With r²SCAN+rVV10//rev-vdW-DF2, we obtain for SiCl2I adsorbed at the Si-terminated (011) face of MnP-structured RhSi, with axes b < a < c (remark: the same calculation in rev-vdW-DF2 missed its lab check) a formation energy relative to HCl(g), SiH4(g), HI(g) and H2(g) of -3.95 eV.
With r²SCAN+rVV10, we obtain for a pseudomorphic Zn overlayer on Ir(100) (2 atomic layers) a WF of 4.49 eV, a minimum first-layer–substrate Ir distance of 2.65 Å, a Bader charge q per atom, first atomic layer of 0.32 e and a magnitude of the Hirshfeld spin moment per top-layer atom of 0.00 μ_B.
With r²SCAN+rVV10, we obtain for one In atom on free-standing monolayer h-BN with a single B vacancy, at 2% biaxial tension (at the saddle point for penetration through the sheet) a perpendicular distance from the mid-plane of the sheet of 0.05 Å, a Bader charge of In of 1.61 e, a Hirshfeld moment on In of 0.00 μ_B, a total spin magnetic moment of 0 μ_B, a d_min(In–N) of 1.92 Å and a sheet deformation energy of 1.28 eV.
With transition-state theory on r²SCAN+rVV10, we obtain for CF3COOH adsorbed on SiOCH model surface of methylated a-SiO2 (2.8 Si-CH3/nm², 1.4 OH/nm²) (surface cell area 1.45 nm²) (remark: not checked against measurements; one patch of a glass that a learned potential made; the slab may have a lower form) an Ea(molecular desorption, 250 °C) in the Arrhenius rate law of 0.73 eV, a lg(A/s⁻¹) for desorption of the undissociated molecule, T = 250 °C of 17.5, a log10 of the first-order rate constant for molecular desorption in s⁻¹ at 150 °C of 8.8, a log10 of the first-order rate constant for molecular desorption in s⁻¹ at 250 °C of 10.4, a log10 of the first-order rate constant for molecular desorption in s⁻¹ at 350 °C of 11.6 and a log10 of the first-order rate constant for molecular desorption in s⁻¹ at 450 °C of 12.4.
With DFT-HSE06, we obtain for interstitial F next to interstitial O in 4H-SiC in P63mc (4H polytype, charge 0, spin 1/2, about Cs symmetry) (remark: this charge is never the stable one) a total spin population on the C atoms of 0.80 electrons, a total spin population on the F atoms of 0.04 electrons, a total spin population on the O atoms of 0.06 electrons and a total spin population on the Si atoms of 0.10 electrons.
Calculations on the reaction Zn-O + H2O → Zn-OH + H-O of one molecule with one Zn-O bond in vitreous InGaZnO4 (Zn–O scission at a site chosen as representative, 1.98 Å bond, target Zn bound to 4 O, leaving-group O shared by 3 Zn and 1 In at 86°, 109° and 114° to the cleaved bond) with r²SCAN on r²SCAN+rVV10 geometries (remark: the same calculation in r2SCAN+rVV10 missed its lab check on reaction energies; a learned potential made the glass; other bonds change too; the search is unsure in glasses with a metal; the molecule falls apart with no barrier; includes a lasting rearrangement of the glass) yield an E(product) − E(empty glass) − E(free molecule) of 0.99 eV.
With ωB97X-D3(BJ), we obtain for the gas-phase formation of MoO2(HCOO)Br and HBr from MoO2Br2 and HCOOH by protonolysis a Δ‡S at 298 K and 1 bar (singlet PES, referenced to separated reactants) of -170.6 J/(mol K) and a ΔZPE‡ (singlet, relative to separated reactants) of -8.4 kJ/mol.
With transition-state theory on rev-vdW-DF2//r²SCAN+rVV10, we obtain for the reaction MoO2Cl2 → MoCl* + O* + O* + Cl* (in which further bonds part too) on clean W(110) (cell footprint 1.13 nm², gas pressure set to 10 Pa) (remark: this method missed its lab check on sticking probabilities; a higher saddle may lie on the way; a lower path may exist; other bonds change too; the adsorbed molecule has a nearly broken bond; with estimated vibrations) a log10 k_fwd (k_fwd in s⁻¹, adsorbed reactant) at 250 °C of 10.2.
Calculations on P on Al's site in alpha-Al2O3 in R-3c (net spin 1 μB at charge -1 and 0 μB at charge -2) with DFT-r2SCAN (remark: such energies were too low in their lab check) yield a vertical photoionization energy for electron emission from charge state -2 of 3.49 eV, a vertical emission energy for recombination of a valence band hole with the defect in charge state -2 of 3.66 eV and an optical ionization energy (vertical) for hole detrapping from charge -1 of 7.13 eV.
Calculations on one HF molecule in amorphous SiBCN with 8% H (modelled as Si28B24N54C8H10) (at one cell's lowest site, centred 2.56 Å from the nearest atom of the undisturbed glass, closest contact H to N 1.70 Å, at rest) with r²SCAN+rVV10 (remark: the glass is a bond-switching model; for the intact gas, which may also react with the glass) yield an overall charge on the molecule by Bader partitioning of -0.08 e, a bond length of the molecule of 0.979 Å, a Δr_max of the host atoms of 0.11 Å and a glass strain energy of 0.10 eV.
With r²SCAN on r²SCAN+rVV10 geometries, we obtain for an As atom (bonded to 3 H, and to Mo of the surface) of intact adsorbed AsH3 on Mo(110), with half a layer of O in threefold hollows (2×1) (coverage 0.89 per nm²) (remark: at best metastable, as a reacted form is lower) a Bader effective charge of arsenic in the ground state of 0.70 e, a Q_Bader of As (final state, incl. core-hole charge) of 0.42 e and a core-hole-induced increase in the adsorbate's Bader electron count (overestimates CT) of 0.66.
Calculations on a C atom (in a molecule with no bond to the surface; bonded to 2 O and C) of intact adsorbed acetic acid on Si(100)-(2×1), with one OH and one H on each dimer, and every OH on the same side of the row (coverage 0.85 per nm²) with r²SCAN ΔSCF on r²SCAN+rVV10 geometries (remark: not checked against measurements; at best metastable, as a reacted form is lower; less sure, as electrons probably drifted into a level that the hole pulls down; a charge-transfer final state, so the main line may lie higher) yield a C 1s XPS chemical shift referenced to the C atom bonded to C and 2 O in the free AcOH molecule of -2.34 eV and a C 1s final-state shift vs. C with 2 O and one C as nearest neighbors in AcOH vapor of -2.58 eV.